| Crystal | System | Method | Remark | log10 of the reactive sticking coefficient at 300 °C, neglecting site blocking by the layer |
|---|---|---|---|---|
| Mo((CH$_3$)$_3$CN)2(N(CH$_3$)$_2$)2* → Mo((CH$_3$)$_3$CN)(N(CH$_3$)$_2$)2* + (CH$_3$)$_3$CN* on Mo(321) at an O precoverage of 7.8 nm⁻² | 1.67 nm² cell | harmonic transition-state theory on r²SCAN+rVV10//rev-vdW-DF2 | the same calculation in rev-vdW-DF2 missed its lab check on clean surfaces' barriers; may be too fast, as any rise to the separated fragments isn't counted | 0.0 |
| reaction Ru(CH2CHCHCH2)(PhEt)* → Ru(cyclo[C(CH2CH2)CHCHCHCHCH])(CH2CHCHCH2)* + H* on Ru(10-15) precovered with 11.8 H per nm² | 1.69 nm² cell, PhEt: ethylbenzene | harmonic transition-state theory on RPBE//rev-vdW-DF2 | may be too fast, as any rise to the separated fragments isn't counted | -19.1 |
| the reaction Rh(acac)3* → Rh(CH3C(O)CHC(CH2)O)(acac)2* + H* on Rh(211) precovered with 0.6 CH3 per nm² | 1.78 nm² cell, acac: acetylacetonate | harmonic transition-state theory on optB88-vdW//rev-vdW-DF2 | the same calculation in rev-vdW-DF2 missed its lab check on clean surfaces' barriers; any barrier to entering the layer is left out; may be too fast, as any rise to the separated fragments isn't counted | 0.0 |